DFT results

compound & case & functional & ²⁷Al quadrupolar coupling constant [MHz] & spin-up minus spin-down electron count in the atom's Voronoi cell [electrons] \\
\hline
AlN & complex formed by the H interstitial and a Mg-on-Al substitution, charge +1, spin 1/2, about Cs symmetry, nucleus: Al with 4 N at 1.89 Å, 2.9 Å from the atom with the most spin & PBEsol on HSE06 geometries & 1.34 & -0.002 \\